tantalum(IV) sulfide, 2D sheet, -0.8% in-plane biaxial strain; DFT (PBEsol); mean distance to the nearest neighbour 2.452 Å; height between the outermost atoms 3.130 Å; shortest distance from Ta to its first shell of neighbours 2.452 Å; longest distance from Ta to its first shell of neighbours 2.452 Å
trigonal Ge2PbSnTe5 (P3m1, trigonal), +2% (0001) biaxial strain, out-of-plane dimension fixed; rev-vdW-DF2; mean distance to the nearest neighbour 2.993 Å; shortest distance from Pb to its first shell of neighbours 3.055 Å; longest distance from Pb to its first shell of neighbours 3.055 Å
AlCl3, sheet, +2% biaxial strain in its plane; r2SCAN meta-GGA; mean distance to the nearest neighbour 2.338 Å; height between the outermost atoms 2.635 Å; shortest distance from Cl to its first shell of neighbours 2.338 Å; longest distance from Cl to its first shell of neighbours 2.338 Å
trigonal Al4SSe2Te (P3m1, trigonal), fixed Ga4TeSe2S cell; PBE+D3(BJ); mean distance to the nearest neighbour 2.477 Å; mean distance from the Al site to its 4 nearest neighbours 2.501 Å
rhombohedral Al5As5Ga2P2 (R3m, rhombohedral), -4.5% axial strain along [1-100] at fixed cross-section; DFT (PBE); mean distance to the nearest neighbour 2.395 Å; shortest distance from Al to its first shell of neighbours 2.367 Å; longest distance from Al to its first shell of neighbours 2.458 Å
trigonal Al6As3NP2 (P31m, trigonal), fixed Ga6P2NAs3 cell; DFT (PBE); mean distance to the nearest neighbour 2.233 Å; mean distance from the Al site to its first shell of neighbours 2.275 Å
kesterite-type Cu2HgSe4Sn, +2% (001) biaxial strain, out-of-plane dimension fixed; DFT (PBE); mean distance to the nearest neighbour 2.528 Å; shortest distance from Cu to its first shell of neighbours 2.463 Å; longest distance from Cu to its first shell of neighbours 2.492 Å
SrCu2O2 (I41/amd), +3% biaxial strain in the (001) plane, other dimensions held; DFT (PBE); mean distance to the nearest neighbour 1.999 Å; shortest distance from Cu to its first shell of neighbours 1.876 Å; longest distance from Cu to its first shell of neighbours 1.876 Å